Within r²SCAN with hybrid band edges, amorphous Hf0.6Si0.4O1.22N0.52 on 4H-SiC (remark: a learned potential made the glass; this method failed a lab check: barrier for electrons) is found to have a conduction band offset (Hf0.6Si0.4O1.22N0.52 relative to 4H-SiC) of 0.773 eV.

Within r2SCAN, B_Si substitutional impurity at the PtSi(001)∥Si(001) interface (0.84×10¹⁴ atoms/cm²) (remark: another sort of site lies lower; the Fermi level reaches a band edge; an idealized interface; this method failed its lab check) is found to have a change in n-type Schottky barrier height (doped − undoped) of 0.01 eV.